When Cu₂ZnSiTe₂Se₂ in No. 5 is calculated with r2SCAN, the √⟨u_a²⟩ of Cu at 298 K is 0.126 angstrom, the √⟨u_b²⟩ of Cu at 298 K is 0.126 angstrom, the rms displacement of Cu along c at 298 K is 0.124 angstrom, the √⟨u_a²⟩ of Zn at 298 K is 0.118 angstrom, the √⟨u_b²⟩ of Zn at 298 K is 0.116 angstrom and the rms displacement of Zn along c at 298 K is 0.116 angstrom.
When AgCdAlTe₃ in No. 8 is calculated with r2SCAN+rVV10, the √⟨u_a²⟩ of Al at 298 K is 0.123 angstrom, the √⟨u_b²⟩ of Al at 298 K is 0.124 angstrom, the rms displacement of Al along c at 298 K is 0.123 angstrom, the √⟨u_a²⟩ of Te at 298 K is 0.129 angstrom, the √⟨u_b²⟩ of Te at 298 K is 0.136 angstrom and the rms displacement of Te along c at 298 K is 0.127 angstrom.